HSE06 gives the (100) Ag<sub>5</sub>Au<sub>3</sub> surface (I-4m2) (film 10.2 angstroms in thickness) a WF of 4.39 eV.